Simulation summary

When NiAs-type TiSb (space group P6₃/mmc, #194) is calculated with DFT-HSE06 (remark: doubtful), the mean magnitude of the group velocity on the Fermi surface is 3.177 10⁵ m/s. We ran OFR2 on MgGa₂ (space group I4/mmm, #139) (remark: doubtful) and found that its mean magnitude of the group velocity on the Fermi surface is 10.94 10⁵ m/s. We ran DFT-PBEsol on L12 TiRh₃ (biaxially strained by +1.2% in the (110) plane) and found that its mean magnitude of the group velocity on the Fermi surface is 3.942 10⁵ m/s, its energy difference ΔE with respect to the unstrained lattice is 6.421 meV/atom and its average in-plane normal stress (+ tensile, − compressive) is 6.132 GPa. When YbPd₂Pt (space group P4/mmm, #123) is calculated with DFT (LDA), the mean magnitude of the group velocity on the Fermi surface is 0.684 10⁵ m/s. We ran TASK on InBi (space group P4/mmm, #123) (remark: doubtful) and found that its mean magnitude of the group velocity on the Fermi surface is 9.453 10⁵ m/s. We ran DFT-PBEsol on LiCu₃ (space group Pm3̄m, #221) (constrained to the AuCu₃ lattice) (remark: doubtful) and found that its mean magnitude of the group velocity on the Fermi surface is 7.842 10⁵ m/s. When NbAu2 (space group P6/mmm) (+1% biaxial strain in the (0001) plane) is calculated with DFT-PBEsol (remark: doubtful), the mean magnitude of the group velocity on the Fermi surface is 5.720 10⁵ m/s. We ran LAK on PbSiC₂ (space group Pmm2, #25) (remark: doubtful) and found that its mean magnitude of the group velocity on the Fermi surface is 7.215 10⁵ m/s.